{"formula": "tetragonal intermetallic Mg₂HfAl", "sg": "P4/mmm", "case": "in the Mg₂HfIn lattice", "xc": "HSE06", "N(E) within ~0.2 eV of EF [states/eV per atom]": 0.330, "average electron speed at the Fermi level [10⁵ m/s]": 6.632}